Calculated properties

## a shorted capacitor of tetragonal (P4mm) PbTiO3 (001) between Pt(001) electrodes, 17 cation planes thick, ending in PbO, fcc Pt strained to fit the film, abrupt single-domain model, with Ca in place of all the outermost cations at its top interface
r2SCAN+rVV10 results
remark: not checked against measurements; carriers spilled into the film in r2SCAN+rVV10, so barriers and fields reflect a pinned band edge, not the interface
difference between the polarities in the two interfaces' mean electron barrier (polarized up minus down): -0.96 eV
voltage on the top electrode that makes both polarities equally stable (to first order): -0.62 V

## L12 Al3Sc(111) / 4 atomic planes of W2N (fcc metal with ordered N in half of its octahedral holes)(001) / L12 Al3Sc(111) junction, listed from the bottom up, matched at 3:5:3 surface cells, strained by up to 3.1%, close-packed rows parallel, the two leads twinned
r2SCAN results
remark: an idealized interface
interlayer spacing (between the W2N and the upper Al3Sc): 2.41 Å
shortest N-Al distance (between the W2N and the upper Al3Sc): 2.14 Å
shortest N-Sc distance (between the W2N and the upper Al3Sc): 2.32 Å
shortest W-Al distance (between the W2N and the upper Al3Sc): 2.66 Å
shortest W-Sc distance (between the W2N and the upper Al3Sc): 2.90 Å

## amorphous Al2O3 with 7.2 F per nm², surface O atom (bonded to O and 3 Al; 3.6 Å below the adsorbate-free surface's top heavy atom) beside reacted XeF2 (split into Xe (with no bond to the surface) and 2 × F (on Al)), coverage 0.90 per nm²
r2SCAN on r2SCAN+rVV10 geometries results
remark: one small patch, and a learned potential made the glass; the surface is metastable, as it has a lower form; other products may be lower
Bader charge of O (ground state): -0.93 e

## an O vacancy holding two H in amorphous In-Zn oxide (In:Zn = 1:3), mean over sites, Fermi level at the conduction band minimum, against ½O2 and ½H2
DD-PBE0 results
remark: a learned potential made the glass; not checked against measurements
formation energy (charge +2): 2.74 eV
formation energy (charge 0): 3.72 eV

## aqueous half-reaction [Ru(NH3)(H2O)5]³⁺ + e⁻ ⇌ [Ru(NH3)(H2O)5]²⁺
r2SCAN-D4/SMD//B3LYP-D4 with 12 explicit outer waters results
remark: the method's mean absolute error on like measurements is 0.30 V
standard reduction potential vs SHE: -0.25 V

## amorphous indium gallium zinc oxide with an atomic ratio of In:Ga:Zn = 3:1:2, O atom (neighbours Ga at 1.85 Å (which has 4 O), Zn at 2.04 Å (4 O), In at 2.19 Å (6 O)), quenched, defect-free, sample ID 1, 1 eV broadening applied, energy calibrant: measured ZnO peak
r2SCAN with a full core hole results
remark: not checked against measurements; a learned potential made the glass
peak cross-section of the O K-edge absorption (1st of 2 peaks): 1.02 Mb
peak cross-section of the O K-edge absorption (2nd of 2 peaks): 0.38 Mb

## H/Si(110) (1 H on each first-layer Si), aniline adsorbed, at a gas pressure of 10 Pa, in a 1.25 nm² simulation cell
transition-state theory on optB88-vdW//r2SCAN+rVV10 results
remark: not checked against measurements
log10 of the equilibrium fractional coverage by the intact molecule, ignoring reactions (250 °C): -7.3

## wurtzite ZnO containing 4.17 at.% cadmium relative to total cations, zero stress, single Zn$_{46}$Cd$_{2}$O$_{48}$ SQS, lowest-energy unconstrained switching path found, 48 f.u. reversed
r2SCAN+rVV10 results
volume per cation site (at the transition state): 24.25 Å³
c/a ratio (at the transition state): 1.612
calculated band gap (at the transition state): 1.1 eV